First-principles data

PBE+D3(BJ) gives CdCl2-type CdBr2 (R-3m) a cell volume per atom of 29 Å^3/atom.

GW (G0W0@PBE) predicts that B3 ZnO (under biaxial strain of -3% in the (111) plane) has a calculated lowest direct bandgap of 1.808 eV. Experimentally, unstrained ZnO (zinc blende, F-43m) has a band gap of 3.27 eV.